Task: estimate the r2SCAN meta-GGA result for CaLaInSn (Pmmm).
Answer: C44 27.0 GPa, C55 34.1 GPa and C66 37.9 GPa

Task: estimate the r2SCAN meta-GGA result for Tl4UO2(CO3)3 (C2/c).
Answer: C44 9.2 GPa, C55 9.3 GPa, C66 7.6 GPa, C15 -1.4 GPa, C25 -5.0 GPa and C35 -2.6 GPa

Q: What does r2SCAN meta-GGA give for orthorhombic TiNb2Mo3 (#65)?
A: The C44 is 33.5 GPa, the C55 is 27.3 GPa and the C66 is 84.6 GPa.

Task: estimate the r2SCAN meta-GGA result for monoclinic BaSr2(BO3)2 (#12).
Answer: C46 12.4 GPa